First-principles data

According to DFT (r2SCAN), the complex formed by a Cl atom occupying a C lattice site and a C interstitial in 4H-SiC (hexagonal C site, spin moment 0 μB in charge state +1 and 1 μB in charge state 0, metastable in charge state +1) (remark: it has rearranged away from the named sites; such barriers missed their lab check, and real ones can be far lower) has a Marcus capture barrier (electron capture at charge +1) of 0.05 eV, a classical capture barrier from the configuration-coordinate curves (hole capture at charge 0) of 1.41 eV and a Marcus capture barrier (hole capture at charge 0) of 0.98 eV. At the HISS level, B on Si's site next to Si on N's site in β-Si3N4 [P63/m] (on the N site with 3 Si neighbours at a mean 1.73 Å, net spin 1 μB at charge +1 and 0 μB at charge 0) (remark: the same atoms are lower as another defect; such barriers missed their lab check, and real ones can be far lower) shows a Marcus capture barrier (electron capture at charge +1) of 2.49 eV and a Marcus capture barrier (hole capture at charge 0) of 0.22 eV. At the HISS level, Mn on Ti's site in anatase TiO2 [I41/amd] (net spin 4 μB at charge -1 and 5 μB at charge -2) (remark: the carrier changes its orbital on the way; the host also self-traps holes; such barriers missed their lab check, and real ones can be far lower) shows a Marcus capture barrier (hole capture at charge -2) of 0.75 eV. According to DD-r2SCAN, Ca on Ga's site next to a vacancy of Ga in β-Ga2O3 [C2/m] (on the Ga site with 4 O neighbours at a mean 1.84 Å and the Ga site with 6 O neighbours at a mean 2.00 Å, net spin 2 μB at charge 0 and 1 μB at charge -1) (remark: the same atoms are lower as another defect; such barriers missed their lab check, and real ones can be far lower) has a Marcus capture barrier (electron capture at charge 0) of 0.51 eV. According to DFT (r2SCAN), As on Si's site next to interstitial Cl in diamond cubic Si [Fd-3m] (net spin 1 μB at charge +1 and 0 μB at charge 0, in a metastable form at charge +1) (remark: it has rearranged away from the named sites; one charge is never the lowest (negative U); one charge would lose its carrier to a band; from an extrapolated curve; such barriers missed their lab check, and real ones can be far lower) has a Marcus capture barrier (electron capture at charge +1) of 0.29 eV and a Marcus capture barrier (hole capture at charge 0) of 0.07 eV. According to hybrid DFT (HSE06), a vacant O site in theta-Al2O3 (O sublattice position coordinated by 3 Al atoms, mean separation 1.83 Å, total spin magnetization 0 μB (charge state +2), 1 μB (charge state +1)) (remark: one charge is never the lowest (negative U); one vibration describes it poorly; such barriers missed their lab check, and real ones can be far lower) has a Marcus capture barrier (electron capture at charge +2) of 0.04 eV, a classical capture barrier from the configuration-coordinate curves (hole capture at charge +1) of 0.32 eV and a Marcus capture barrier (hole capture at charge +1) of 0.17 eV.